{"formula": "trigonal Nb₅W₄ intermetallic", "sg": "P3̄m1", "xc": "PET-OMat-S (machine-learned potential)", "modulus of rigidity (Hill average) [GPa]": 51.97, "Young's modulus (Voigt–Reuss–Hill average) [GPa]": 144.4, "second-order elastic constant C11 [GPa]": 281.7, "second-order elastic constant C12 [GPa]": 179.5, "second-order elastic constant C13 [GPa]": 189.6, "second-order elastic constant C33 [GPa]": 280.8}